Calculated properties

Compound & Symmetry & Case & Functional & Remark & Result \\
\hline
MgB2O4 & C2/c & gap: HSE06, wavelength: 157, thickness: 500 & r²SCAN with independent particles and HSE06's gap, where absorption reaches 1 per μm & by direct transitions alone, 0.31 eV above the indirect gap & optical absorption edge taken at α = 1 μm⁻¹ 9.06 eV \\
In4RbBr5 & P4, #75 & - & r²SCAN+rVV10 & - & net spin moment 0.00 μB per atom \\